Simulation summary

crystal & symmetry & functional & result & experiment \\
\hline
MnP-type WP & Pnma & r²SCAN & density 12.27 g/cm³; energy above competing phases 34 meV/atom; cohesive energy 6.07 eV/atom; states at Fermi level 0.37 per eV per atom & density = 12.3 g/cm³ (MnP-type) \\
LaRh & Cmcm & r²SCAN & density 8.50 g/cm³; cohesive energy 5.45 eV/atom; states at Fermi level 0.342 per eV per atom & - \\
CaScGe$_2$ & Pmmn & r²SCAN & density 4.43 g/cm³; energy above competing phases 51 meV/atom; cohesive energy 4.24 eV/atom; states at Fermi level 0.43 per eV per atom & - \\
Ti4(CN2)N4 & Immm & r²SCAN & density 3.83 g/cm³; energy above competing phases 72 meV/atom; cohesive energy 6.35 eV/atom; states at Fermi level 0.33 per eV per atom & - \\